First-principles data

formula & symmetry & system & method & remark & result \\
\hline
H at an interstitial site in amorphous Ga-Zn oxide (Ga:Zn = 1:2 at. ratio) & - & 156-atom sample no. 1 & HISS + transition-state theory with r2SCAN prefactors & a learned potential made the glass; the activation energy is too high, to judge by measurements & log10 of the defect's diffusivity in cm²/s (charge +1, at 100 °C) -17.0; log10 of the defect's diffusivity in cm²/s (charge +1, at 200 °C) -13.7; log10 of the defect's diffusivity in cm²/s (charge +1, at 300 °C) -11.5; log10 of the defect's diffusivity in cm²/s (charge +1, at 400 °C) -10.1 \\
ZrO$_2$:(Al,Cl) in the polar Pca2₁ phase, 3.12% cation-site Al and 1.56% anion-site Cl & - & stress-free, one quasi-random Zr31AlO63Cl cell, uniform polarization reversal through the tetragonal structure & r2SCAN+rVV10 & this method missed its lab check; real films switch at far lower fields & intrinsic coercive field from the path's steepest slope (forward) 9.9 MV/cm; intrinsic coercive field from the path's steepest slope (backward) 4.7 MV/cm \\
polar Pca2₁ phase of Hf$_{0.5}$Zr$_{0.5}$O$_2$ with 3.12 cat.% Sr and compensating vacancies on 1.56% of O sites & - & (111) film at +3% biaxial strain, one quasi-random Zr16Hf15SrO63 cell, uniform polarization reversal with oxygen crossing the cation planes, through Pbcm & DFT (PBEsol) & the same calculation in r2SCAN+rVV10 missed its lab check; real films switch at far lower fields & intrinsic coercive field from the path's steepest slope (forward) 18.0 MV/cm; intrinsic coercive field from the path's steepest slope (backward) 16.2 MV/cm \\
Si2N2O & Cmc21 & N on O's site, net spin 2 μB at charge +1 and 1 μB at charge 0, in a metastable form at charge 0 & r2SCAN meta-GGA & one charge would lose its carrier to a band & mass-weighted displacement ΔQ between the charge states (+1/0) 1.54 amu^½ Å; largest displacement of an atom between the charge states (+1/0) 0.31 Å \\
As-vacancy defect close to the Al$_2$O$_3$-on-InAs(001) interface (InAs termination: In) & - & 5.1 Å into the InAs from interface 1, the upper cation-terminated (001) face of InAs against Al2O3, at a site bonded to 4 In, Fermi level at the VBM of InAs, against grey As & HSE06 hybrid DFT & one site in one model; not checked against measurements & formation energy (charge +1) 2.24 eV; formation energy (charge 0) 2.99 eV; formation energy (charge -1) 3.54 eV; formation energy (charge -2) 4.65 eV \\
hexagonal 4H-SiC(11-20), initially bare, with H adsorbed at 29.8 per nm² & - & reaction 1/2 H2(g) → H(surface), 1.07 nm² cell & r2SCAN+rVV10 & this method missed its lab check on metals; a rebuilt layer, which a real surface needn't reach & mean reaction energy (from zero up to this coverage) -0.65 eV; mean reaction energy (from 22.4 per nm² up to this coverage) -0.10 eV \\
a-Ga-Zn-O (cation ratio Ga:Zn = 1:5) & - & H atom (of a hydroxyl; nearest O at 1.008 and 1.56 Å; its O has Zn at 1.99 Å (which has 4 O), Zn at 2.00 Å (5 O), Zn at 2.07 Å (5 O)) at interstitial H (charge +1; as a hydroxyl; nearest metals Zn at 2.4 Å, Zn at 2.5 Å, Zn at 2.5 Å, Zn at 2.6 Å and Zn at 2.8 Å) & HSE06 on r2SCAN geometries & such values missed their lab check, which had only other elements; a learned potential made the glass; includes a lasting rearrangement of the glass & quadrupole coupling C_Q of ²H 0.170 MHz; field-gradient asymmetry η 0.04 \\
a-In-Ga-O (cation ratio In:Ga = 3:1) & - & O atom (bonded to 4 In; 1.98 Å from the defect) at interstitial H (charge +1; as a hydroxyl; nearest metals In at 2.7 Å, In at 2.7 Å, In at 2.8 Å, In at 2.9 Å and In at 3.0 Å) & r2SCAN meta-GGA & not checked against measurements; a learned potential made the glass; includes a lasting rearrangement of the glass; without the cell's charged background, about 0.2 eV higher per unit of positive charge; with the core hole its sign may differ & initial-state O 1s binding-energy shift (relative to its element's mean in the defect-free film) -0.16 eV; initial-state O 1s binding-energy shift (relative to the same atom without the defect) 0.06 eV \\